Simulation summary

Calculations on [Cu(H2O)4]⁺(aq) (four-coordinate tetrahedral, total spin 0) with B3LYP-D4/C-PCM with no outer waters yield a min. Cu–water bond length of 2.130 Å and a longest Cu–OH2 bond length of 2.171 Å.